DFT results

HSE06 predicts that orthorhombic strontium iridium rhodium nitride (Sr2IrRhN2) (Pmmm, No. 47) has a DOS within ~0.2 eV of EF of 0.249 states/eV per atom.

LAK gives cubic titanium trialuminide (+1% biaxial strain parallel to (001), zero out-of-plane strain) a DOS within ~0.2 eV of EF of 0.554 states/eV per atom, an avg. Fermi velocity vF of 5.437 10⁵ m/s, a strain energy of 2.888 meV/atom and an average in-plane normal stress (+ tensile, − compressive) of 2.965 GPa.

PBEsol predicts that trigonal ordered Ba0.5Ca0.5AuAg (P-3m1, No. 164) has a DOS within ~0.2 eV of EF of 0.337 states/eV per atom, a Hill-averaged shear modulus GH of 20.38 GPa, a modulus of elasticity (Hill average) of 54.44 GPa, a second-order elastic constant C11 of 104.7 GPa, a second-order elastic constant C12 of 69.54 GPa and a second-order elastic constant C13 of 28.34 GPa.

AM05 gives tetragonal intermetallic Sc2NiAl (P4/mmm, No. 123) a DOS within ~0.2 eV of EF of 0.610 states/eV per atom and an avg. Fermi velocity vF of 3.534 10⁵ m/s.

LDA gives tetragonal LaSi2Al2 (I4/mmm, No. 139) (fixed LaGa2Al2 cell) a DOS within ~0.2 eV of EF of 0.546 states/eV per atom.

SCAN gives CoNiGeSi (Pmn21) (on the lattice of IrNiGeSi) (remark: doubtful) a DOS within ~0.2 eV of EF of 0.287 states/eV per atom.

HISS predicts that gamma'-molybdenum monocarbide (P6_3/mmc, No. 194) has a DOS within ~0.2 eV of EF of 0.252 states/eV per atom.

HSE06 predicts that ZrIrCuZn (I-4m2) (on the lattice of ZrIrPtZn) has a DOS within ~0.2 eV of EF of 0.463 states/eV per atom and an avg. Fermi velocity vF of 3.692 10⁵ m/s.

mBEEF gives rhombohedral lanthanum iron nickel oxide (La2FeNiO6) (R-3, No. 148) a DOS within ~0.2 eV of EF of 0.478 states/eV per atom, a DOS spin polarization near EF of -100 % and a largest local magnetic moment (spin contribution) of 1.953 μB.

WC gives V6GaSb (Pm-3) (on the lattice of V6SnSb) a DOS within ~0.2 eV of EF of 1.670 states/eV per atom.

LDA predicts that tetragonal intermetallic NbAgIn2 (P4/mmm, No. 123) has a DOS within ~0.2 eV of EF of 0.347 states/eV per atom and an avg. Fermi velocity vF of 4.894 10⁵ m/s.

MS2 predicts that hexagonal intermetallic Ru4RhAl (P-6m2, No. 187) has a DOS within ~0.2 eV of EF of 0.979 states/eV per atom.